Simulation summary

A La-for-Hf substitution in hafnium carbide (HfC) (space group #225) (rich limits from the elemental reference phases or the onset of spontaneous vacancy formation, neglecting secondary compound phases) was studied in RPBE on r²SCAN geometries (remark: not checked against measurements), where its dissolution energy of La from bulk La (Hf-rich) equals 3.93 eV and its dissolution energy of La from bulk La (C-rich) equals 2.81 eV.
Within PBEsol on r²SCAN geometries, an Os-for-Si substitution in nickel disilicide (NiSi₂) (space group #225) (rich limits from the elemental reference phases or the onset of spontaneous vacancy formation, neglecting secondary compound phases) (remark: not checked against measurements) is found to have a dissolution energy of Os from bulk Os (Ni-rich) of 0.07 eV and a dissolution energy of Os from bulk Os (Si-rich) of 0.75 eV.
Within RPBE on rescaled r²SCAN geometries, O at an interstitial site in tantalum nitride Ta₄N₅ (space group #87) (lowest-energy site, O coordinated by 3 Ta and 4 N, relative to gas-phase O₂) (remark: not checked against measurements) is found to have a solution energy E_sol excluding zero-point energy of 1.27 eV and an impurity solution energy after r2SCAN zero-point correction of 1.34 eV.
Within r²SCAN+rVV10 on r²SCAN geometries, an extra Ca atom in amorphous La2Si2O7 (charge 0, mean over cells' lowest sites) (remark: not checked against measurements; a learned potential made the glass) is found to have a heat of solution relative to bulk Ca of -1.28 eV and a solution energy relative to an isolated Ca atom of -3.52 eV.